DFT results

[r2SCAN + spin-orbit coupling] GaRu₃Mn₂ [Cmmm]: orbital moments (spins along c, Mn) = 0.028 μB, orbital moments (spins along a, Mn) = 0.027 μB
[r2SCAN+rVV10] Cmcm La3TaO7(001) on Fd-3m La2Hf2O7(110): interface dipole = -0.54 eV
[r2SCAN+rVV10 with HSE06 band edges] vertical BiTeCl/WSe₂ heterostructure of monolayers (remark: unreliable, as it has next to no gap; this method failed a lab check: barrier for holes): hole barrier from the lower sheet into the upper = 1.885 eV
[r2SCAN + spin-orbit coupling] YCoNiGe2 [I-4m2]: magnetic anisotropy constant = -0.24 MJ/m³, magnetic anisotropy energy = -0.12 meV per magnetic atom